Computed values

HSE predicts that Ba2Ca2SbBiSe (space group I4mm) has a computed band gap of 1.0 eV.

HSEsol gives SiCl3 (space group R-3) (at 1 GPa) a computed E_g^dir of 6.391 eV and a median optical transition energy E_med of 10.99 eV.

PET-MAD-S 1.6 (machine-learned potential) predicts that Ti3Ru2Cu (space group P4/mmm) (+2.4% uniaxial strain along [001]) has a mean atomic volume of 15 Å³ per atom.

rVV10 predicts that C9H5N (space group P-1) (+1.5% biaxial strain in the (001) plane, other dimensions held) has an electron effective mass m* of 2.11 mₑ.

DFT-LDA gives PdSi2 (space group I4/mmm) a mean atomic volume of 14 Å³ per atom.

GGA-PBEsol gives Fe9Al8In4 (space group P1) (+2.25% biaxial strain in the (100) plane) a cell parameter a of 6.243 Å, a lattice parameter b of 6.634 Å, a c-axis lattice parameter of 8.115 Å, a density ρ of 6.333 g/cm³, a mean distance to the closest neighbouring atom of 2.483 Å and a minimum distance from In to its nearest neighbors of 2.556 Å.

r²SCAN gives HfTiIr4Zn2 (space group I-4m2) (+0.8% biaxial strain in the (001) plane) an average DOS within approximately ±0.4 eV of the Fermi level of 0.370 states/eV per atom, an E_strained − E_unstrained of 1.158 meV per atom and an average in-plane stress (σ_xx + σ_yy)/2 (tensile > 0) of 1.859 GPa.

GGA-PBEsol gives ZrGa3 (space group I4/mmm) an average DOS within approximately ±0.2 eV of the Fermi level of 0.278 states/eV per atom, an avg. Fermi velocity v_F of 7.339 10⁵ m/s, a G_VRH of 81.77 GPa, a VRH Young's modulus of 196.9 GPa, a C11 of 198.5 GPa and a C12 of 96.82 GPa.

r²SCAN predicts that Ca3Sc2HfO9 (space group P-3m1) has a formation energy of -3.1 eV/atom.

r²SCAN gives La6Al2NO (space group Fm-3m) a computed band gap of 0.0 eV.

MACE-MPA-0 (machine-learned potential) gives ScGa (space group Pnma) a G_VRH of 35.46 GPa, a VRH Young's modulus of 91.66 GPa, a Poisson's ratio (Voigt–Reuss–Hill average) of 0.292, a speed of sound (longitudinal, polycrystalline) of 5.046 km/s, an aggregate shear-wave velocity V_S of 2.733 km/s and a θ_D^el of 334.2 K.

vdW-DF-cx predicts that Mg4Sn3GeAs8 (space group P1) (-1% uniaxial strain along [001]) has a computed E_g^dir of 0.707 eV.

TM predicts that SO2 (space group Aea2) (at 2 GPa) has a computed E_g^dir of 3.466 eV.

HSE gives Nb3TiGe2Sn2 (space group P3m1) an average DOS within approximately ±0.2 eV of the Fermi level of 0.398 states/eV per atom.

HSE gives Sn2PbBi2 (space group I4/mmm) (on the lattice of Sn2HgBi2) (remark: doubtful) an average DOS within approximately ±0.2 eV of the Fermi level of 0.513 states/eV per atom.

rMS-RPBEl predicts that MnAuNiAl (space group Pmmm) (remark: not the ground state) has a net magnetization of 1.0 μB/atom.

DFT-LDA gives ordered Hf0.5Zr0.5Si (space group P4/mmm) an average DOS within approximately ±0.2 eV of the Fermi level of 0.251 states/eV per atom and an avg. Fermi velocity v_F of 3.793 10⁵ m/s.

HSE gives AuCu2AsSe4 (space group P-42m) an average DOS within approximately ±0.2 eV of the Fermi level of 0.465 states/eV per atom.

HISS+SOC gives CsRbPtC2 (space group P3m1) a computed E_g^dir of 1.891 eV, a G_VRH of 16.19 GPa, a VRH Young's modulus of 42.47 GPa, a C11 of 36.47 GPa, a C12 of 18.92 GPa and a C13 of 8.99 GPa.

GGA-PBEsol gives Sc2LiCu2 (space group I4/mmm) a wavenumber of the lowest-lying optical phonon at the Brillouin zone centre (negative if imaginary) of 108.9 cm^-1.

SOGGA11 predicts that Nb7W5 (space group Cmmm) has an average DOS within approximately ±0.4 eV of the Fermi level of 0.833 states/eV per atom.

HSE gives Fe2PtNi4 (space group Imm2) an average DOS within approximately ±0.2 eV of the Fermi level of 0.374 states/eV per atom, a spin polarisation near the Fermi level of -47.13 % and a largest local magnetic moment (spin contribution) of 3.370 μ_B.

PET-OMat-S (machine-learned potential) predicts that YCdAl (space group P63/mmc) has a formation energy of -0.4 eV/atom.

PET-OMAD-S (machine-learned potential) predicts that Ga4Al3N7 (space group R3m) has a bulk modulus of 245 GPa.

B1WC predicts that gamma-SeO2 (space group Pmc21) (+3.6% shear strain between [001] and [100]) has a computed band gap of 5.0 eV.

HSE gives ordered Ge0.75Si0.25C (space group P-6m2) (-1% uniaxial strain along [11-20]) a computed E_g^dir of 2.310 eV.

MACE-MPA-0+D3(BJ) (machine-learned potential) gives Kr (space group R-3m) an energy relative to hcp of -0.32 meV per atom.

r²SCAN gives LuNbSe4 (space group C2/c) (+1% biaxial strain in the (001) plane, other dimensions held) a mean distance to the closest neighbouring atom of 2.574 Å, a minimum distance from Se to its nearest neighbors of 2.445 Å and a maximum first-shell bond length around selenium of 2.994 Å.

rVV10 predicts that C2H8CdN2O4Te2 (space group P21/c) (at 8 GPa) (remark: doubtful: the cell isn't fully relaxed) has an electron effective mass m* of 1.06 mₑ.

DFT-LDA predicts that Zr3S2Se2Te2 (space group P3m1) (remark: doubtful: it includes the strain energy of another functional's geometry) has a formation energy of -1.1 eV/atom.

rVV10 predicts that C11H17NO3 (space group P1) (+1.5% uniaxial strain along [001], other dimensions held) has a mean distance to the closest neighbouring atom of 1.164 Å, a minimum distance from H to its nearest neighbors of 1.081 Å and a maximum first-shell bond length around hydrogen of 1.105 Å.

HSE predicts that InGa3BP5 (space group R3m) (-0.75% biaxial strain in the (11-20) plane) has a computed band gap of 0.9 eV.